Calculated properties

- Mo(110)/TaN-ended Ta$_{2}$N(10$\bar{1}$1): r2SCAN+rVV10 W$_{sep}$ 3.71 J/m^2, adhesion energy W$_{ad}$ (capped at twice the metal's surface energy) 3.71 J/m^2, equilibrium wetting angle θ$_{eq}$ 84.2 deg, separation between the metal and substrate slabs 1.67 angstrom
- P-3m1 Pr2O2Se(0001) on P213 RuSi(100): r2SCAN+rVV10 W$_{sep}$ 1.43 J/m^2, smallest cross-interface atomic separation 1.77 angstrom, interface dipole Δ -1.33 eV
- hexagonal Zr(0001)/fcc Ni(111): r2SCAN+rVV10 W$_{sep}$ 4.83 J/m^2, smallest cross-interface atomic separation 2.42 angstrom, contact potential difference Φ(Zr) − Φ(Ni) -0.596 eV
- Pm-3m KZnF3(110) on F-43m InP(110): r2SCAN+rVV10 W$_{sep}$ 0.876 J/m^2, smallest cross-interface atomic separation 2.21 angstrom, interface dipole Δ 0.202 eV